First-principles data

compound  space group  system  functional  remark  result
AgAuTl2Te8  P-1  -  HISS  -  density of states within about 0.4 eV of the Fermi level 0.289 states/eV per atom
Mg2RhAl3  R-3m  -  DFT (r2SCAN)  -  energy of formation -0.46 eV per atom
ZnHg3STe3  Pmm2  -  SOGGA  -  reflectance at 589 nm 38.21 %; refractive index at 589 nm 3.368; extinction coefficient at 589 nm 1.650; refractive index at 193 nm 1.367; extinction coefficient at 193 nm 2.170
OsTlBr6  R-3m  +1.5% strain applied along the [11-20] axis  hybrid DFT (HSE06)  -  computed band gap 1.44 eV
CdAs2  I4122  +2% biaxial strain in the (110) plane  r²SCAN+D3(BJ)  -  onset of strong absorption (10 per μm) 1.769 eV; reflectance at 589 nm 43.50 %; refractive index at 589 nm 4.628; extinction coefficient at 589 nm 1.044; refractive index at 193 nm 1.241; extinction coefficient at 193 nm 2.209
PdPt2NiGe2  P3m1  -1.5% strain applied along the [1-100] axis  MACE-MPA-0 (machine-learned potential)  -  energy relative to the unstrained cell 1.116 meV/atom; uniaxial stress, positive in tension -1.568 GPa
NiMoF6  R-3  +2.4% strain applied along the [0001] axis  M06-SX  -  net moment 0.00 μB per atom
MnCo4MgAl2  Pmmm  -  DFT (r2SCAN)  doubtful  energy of formation -0.22 eV per atom
Ta5W2  I4/mmm  -  PET-OMAD-S (machine-learned potential)  -  lowest optical phonon at the zone centre (negative if imaginary) 55.44 cm⁻¹
Ca2Ni2O5  P4/mmm  +3.6% equibiaxial strain in (110)  HSEsol  doubtful  computed smallest direct gap 0.709 eV
MgZn2InGaO6  Pm  +0.5% equibiaxial strain in (001)  DFT (r2SCAN)  -  longest distance from In to its first shell of neighbours 2.246 Å; strain normal to the (001) plane -0.424 %
ScPt2Cd  P4/mmm  P = 20 GPa  DFT (r2SCAN)  -  density of states within about 0.2 eV of the Fermi level 0.235 states/eV per atom; mean Fermi velocity 8.727 10⁵ m/s
LiZrRhPb  F-43m  -  PET-OMat-S (machine-learned potential)  -  energy of formation -0.51 eV per atom
TlInF2  Amm2  -  DFT-PBEsol  -  energy of formation -1.63 eV per atom
HfTi7O16  P1  +1% strain applied along the [001] axis  GFN1-xTB (tight binding)  -  volume 9.9 Å³ per atom
Fe2AgAl3  P4/mmm  -  PBEsol+SOC  -  net moment 0.13 μB per atom